| crystal | space group | case | theory | remark | result |
|---|---|---|---|---|---|
| a-InGaZnO (In:Ga:Zn = 3:1:1) | - | In atom (neighbours O at 2.08, 2.08, 2.13, 2.20 and 2.22 Å; nearest metal Ga at 3.18 Å; 4.36 Å from the defect) at an O vacancy (charge +1; the missing O was bonded to 3 In and 1 Ga; nearest metals Ga at 1.7 Å, In at 2.2 Å, In at 2.5 Å, In at 2.9 Å and In at 3.4 Å) | HSE06 on r2SCAN geometries | not checked against measurements; a learned potential made the glass; this method's Ga and In couplings were 30 to 70% too small in two measured radicals; the isotropic part lacks core polarization; this form is never the stable one in HSE06 | isotropic ¹¹⁵In hyperfine coupling 47.8 MHz; principal ¹¹⁵In hyperfine value (smallest in size) 47.2 MHz; principal ¹¹⁵In hyperfine value (middle in size) 47.8 MHz; principal ¹¹⁵In hyperfine value (largest in size) 48.5 MHz |
| Mo(211) (bcc, clean flat surface) | - | surface cell area 146 Å² | PBEsol + Boltzmann transport | the same calculation in r2SCAN missed its lab check | diffuseness 1 - p of electron scattering (share of drift momentum lost, 0 if specular) 0.427; added resistivity times thickness per surface of a thick film (averaged over current directions) 4.75 μΩ cm nm; added resistivity times thickness per surface of a thick film (current along [1-1-1]) 3.83 μΩ cm nm; added resistivity times thickness per surface of a thick film (current along [01-1]) 5.68 μΩ cm nm; diffuseness 1 - p of electron scattering (share of drift momentum lost, 0 if specular) (before relaxation) 0.454; added resistivity times thickness per surface of a thick film (if it were fully diffuse) 11.14 μΩ cm nm |
| tetragonal (P42/nmc) Hf0.5Zr0.5O2 with Mg on 3.12% of the cation sites and compensating vacancies on 1.56% of the O sites | - | clamped to the polar phase's (001) plane at 0% biaxial strain, in its own lowest orientation, one quasi-random Zr16Hf15MgO63 cell | r2SCAN+rVV10 | this method missed its lab check; the cell is held, and may deform if free; linear only in small fields | mean static permittivity (at fixed strain) 64.7; static permittivity normal to the film (at fixed strain, with its fourfold axis in the film's plane) 96.3; lowest principal static permittivity (at fixed strain) 18.6; middle principal static permittivity (at fixed strain) 73.0; highest principal static permittivity (at fixed strain) 102.6 |
| a-TiO$_{2}$ with an OH site density of 4.1 sites/nm² | - | ethanol adsorbed, 1.46 nm² surface unit cell | optB88-vdW//r2SCAN+rVV10 | not checked against measurements; one patch of a glass that a learned potential made | molecular adsorption energy (negative if bound) -1.16 eV |
| AlH3(N(CH3)3) adsorbed on Al-terminated RuAl(100) precovered with 2.5 acac per nm² | - | 1.61 nm² cell, acac: acetylacetonate | rev-vdW-DF2 | - | net Bader charge on the adsorbate -0.28 e; work function change on adsorption -0.24 eV; highest harmonic wavenumber of the adsorbate 3064 cm-1 |
| dissociation of an isolated WOI$_{2}$ molecule into WOI and I⁻ upon capture of a free electron | - | - | ωB97M-V//ωB97X-D3(BJ) | not checked against measurements | thermochemical threshold energy at 0 K 0.35 eV |
| amorphous InGaZnO4 | - | O atom (bonded to 1 In and 2 Zn; to 1 In and 3 Zn without the defect; 1.88 Å from the defect) at interstitial H (charge +1; as a hydroxyl; nearest metals Zn at 2.4 Å, Zn at 2.5 Å, Zn at 2.6 Å, In at 2.7 Å and Zn at 2.9 Å) | HSE06 on r2SCAN geometries | such values missed their lab check; a learned potential made the glass; includes a lasting rearrangement of the glass | quadrupole coupling C_Q of ¹⁷O 3.06 MHz |
| an O vacancy with added N near the interface of amorphous SiO2 on amorphous InGaZnO4 | - | 3.3 Å into the amorphous InGaZnO4 from interface 1 | HSE06 | one site in one model; its depth differs with its charge | net spin moment (charge state +1) 0.00 μB; length of the N atom's shortest bond, to O (charge state +1) 1.471 Å; intrinsic atomic orbital (IAO) charge of the N atom (charge state +1) -0.86 e |
| 4H-SiC | P6$_{3}$mc, No. 186 | N$_{\mathrm{C}}$–O$_{\mathrm{i}}$ pair, 4H polytype, charge 0, spin 1/2, on the quasi-cubic site of C, about Cs symmetry, nucleus: Si with 1 N at 1.81 Å and 3 C at 1.87 Å, 2.73 Å from the atom with the most spin | r2SCAN on HSE06 geometries | this charge is never the stable one; rough, as it's sensitive to the k-mesh; the isotropic part lacks core polarization | isotropic ²⁹Si hyperfine coupling a -8.29 MHz; axial ²⁹Si hyperfine coupling b (A∥ = a + 2b) -2.89 MHz |
| van der Waals stack of 3 WS$_{2}$ monolayers in an AbA–BaB–AbA arrangement | - | bottom-up stacking notation, uppercase anions | LDA | not checked against measurements | valence band maximum relative to the vacuum above -5.376 eV; conduction band minimum relative to the vacuum above -4.292 eV |
| Al4Ca | I4/mmm | antisite disorder, long-range order parameter 0.75, where 1 is ordered and 0 random, atoms at rest, averaged over directions | r2SCAN + Kubo-Greenwood on PBEsol geometries | not checked against measurements; the lattice partly rebuilt itself on relaxing; a cell changed shape, which a film might not allow | residual resistivity 116 μΩ cm |
| Ti on Hf's site in a stack of monoclinic HfO2(010) between Mo(110) electrodes with 5.6 more O per nm² | - | 3.2 Å from the electrode's outer plane at interface 1, in the monoclinic HfO2, at a site bonded to 7 O, 9.4×10¹³ per cm² | LAK | one site in one model; only its sign was checked against measurements | shift of the electron barrier (positive if the effective work function rises) 0.07 eV |
| gas-phase EI fragmentation PtO$_{2}$ + e⁻ → [PtO]⁺ + O + 2e⁻ | - | - | B2GP-PLYP-D3(BJ)//ωB97X-D3(BJ) | not checked against measurements | thermochemical threshold energy at 0 K 15.50 eV |
| dissociation of CO$_{2}$* into CO* and O* on the Si-terminated (112) surface of tetragonal MoSi$_{2}$ precovered with 12.1 O atoms/nm² | - | 1.24 nm² surface supercell | rev-vdW-DF2 | this method missed its lab check on clean surfaces' barriers; the surface itself rearranges; the layer has a lower arrangement that the search missed; the barrier may be too high, as the path starts above the reactants' lowest state; the layer rearranges into a higher form than its reference, and a lower one may exist; may include a further rebuilding of the surface | activation barrier from the adsorbed reactant 1.10 eV |
| reaction Cu(acac)* → Cu(CH3C(O)CHC(CH2)O)* + H* on Cu(111) | - | acac: acetylacetonate | harmonic transition-state theory on optB88-vdW//rev-vdW-DF2 | the same calculation in rev-vdW-DF2 missed its lab check on barriers | log10 of the forward rate constant in s⁻¹ (200 °C) -0.7; log10 of the forward rate constant in s⁻¹ (300 °C) 1.5; log10 of the forward rate constant in s⁻¹ (400 °C) 3.1; log10 of the backward rate constant in s⁻¹ (300 °C, per site at unit coverages) 7.4 |
| α-quartz SiO2 | P3221 | Zr on Si's site next to interstitial O, charge -1, C1 symmetry | PBEsol at r2SCAN's lattice | - | bond length O-Si (at the defect) 1.787 Å |
| gaseous Ru(C2H4) | - | name: (ethylene)ruthenium | binary-encounter-Bethe (BEB) theory on Hartree-Fock orbitals with an ωB97M-V threshold | not checked against measurements; Hartree-Fock's electronic state may differ from DFT's | total electron-impact ionization cross section at 50 eV 12.6 Å²; total electron-impact ionization cross section at 70 eV 12.9 Å²; total electron-impact ionization cross section at 100 eV 12.4 Å²; total electron-impact ionization cross section at 200 eV 9.78 Å²; total electron-impact ionization cross section at 500 eV 5.74 Å²; total electron-impact ionization cross section at 1000 eV 3.48 Å² |
| regular near-interface Si–Si bond in SiO$_{2}$/Si$_{0.75}$Ge$_{0.25}$(001) (Si$_{0.75}$Ge$_{0.25}$ pseudomorphic to Si) | - | 1.6 Å into the Si0.75Ge0.25 from interface 1, total charge +1, reaction: Si-H-Si → Si-Si + H on a nearby anion | r²SCAN | one path at one site in one model; the products have a lower arrangement; not checked against measurements | reverse barrier 0.71 eV; reaction energy (final less initial state) 0.71 eV |
| AsGaIn≡As• near Al$_{2}$O$_{3}$ on As-terminated In$_{0.5}$Ga$_{0.5}$As(001) | - | 1.4 Å into the In0.5Ga0.5As from interface 2, the lower As-terminated (001) face of In0.5Ga0.5As against Al2O3, total charge 0, reaction: As• + NH3 → As-NH2 + H | r2SCAN+rVV10 + transition-state theory with a kT/h prefactor | one path at one site in one model; the bonds that change differ from those named; the released atom ends up bonded, not free; not checked against measurements | log10 of the zero-point-corrected forward rate per second (at 125 °C) 3.2; log10 of the zero-point-corrected forward rate per second (at 400 °C) 7.4 |
| Cu-Al compound CuAl | C2/m, No. 12 | (110) face, outer planes as cut: Cu/Al/Cu/Cu at depths of 0.0/0.4/0.6/1.0 Å, axes: 12.1 × 4.1 × 6.9 Å | optB88-vdW//rev-vdW-DF2 | not checked against measurements | surface energy (at mid-range chemical potentials) 1.61 J/m2 |
| gas-phase reaction CH3NHCH2CH2N(CH3)CH3 → CH3N(CH3)CHCH2 + CH3NH2 | - | - | PBE0-D3(BJ) | - | magnitude of the transition state's imaginary frequency 1005 cm-1; C-H distance in the transition state (breaking bond) 1.747 Å; C-N distance in the transition state (breaking bond) 1.531 Å; N-H distance in the transition state (forming bond) 1.141 Å |
| initially bare Al(111), after adsorbing 1.2 F per nm² | - | 0.83 nm² cell | r2SCAN+rVV10 | this method missed its lab check on level shifts | work function 4.76 eV; change in work function from the unmodified surface 0.57 eV |
| Σ5 (790)/(11 -3 0)[001] asymmetric tilt grain boundary in bcc Ta | - | - | RPBE | not checked against measurements | work of separation 3.30 J/m² |
| TaNF$_{3}$ on N-terminated ε-TaN(10-11) | - | - | optB88-vdW//rev-vdW-DF2 | the same calculation in rev-vdW-DF2 missed its lab check | formation energy (against Ta(s), HF(g), NH3(g) and H2(g)) -7.60 eV |